Calculated properties

r2SCAN with HSE06 band edges predicts that a H_i center in Sn5W8O22 in P63/m, #176 (growth conditions giving the lowest defect formation energy) (remark: further charges may be stable) has a formation energy with Fermi level at valence band top (charge +1) of -0.69 eV and a formation energy with Fermi level at valence band top (charge -1) of 4.29 eV.